First-principles data

Formula & Space group & Case & Theory & Remark & Work function [eV] & experiment \\
\hline
Ni2Si & Pnma & (101)-oriented surface, outer planes as cut: Ni/Ni/Si/Ni at depths of 0.0/0.9/1.1/1.4 Å, axes: 5.0 × 3.7 × 7.0 Å & optB88-vdW//rev-vdW-DF2 & not checked against measurements & 4.89 & Ni2Si (Pnma): work function 4.79 eV (polycrystal) \\
Zr(0001) slab & - & - & PBEsol & - & 4.28 & - \\
Cu & Fm-3m & (557)-oriented surface, unreconstructed, vicinal to (111) & r2SCAN+rVV10 on rescaled PBEsol geometries & not checked against measurements & 4.76 & Cu (Fm-3m): work function 4.48 eV (approximate, photoelectric threshold) \\
pseudomorphic double layer of copper on the (111) surface of iridium & - & - & r2SCAN+rVV10 & the added element's arrangement is assumed & 4.56 & - \\